DFT results

clean r-TiO2(110), reaction H2 → H* + H* (dissociative adsorption), lateral cell area of 1.15 nm² | ωB97M-V//r2SCAN+rVV10 (remark: r2SCAN+rVV10 missed its lab check on barriers; a product with both H on O may be much lower; sensitive to the slab's thickness) | reverse activation barrier Ea(rev): 0.75 eV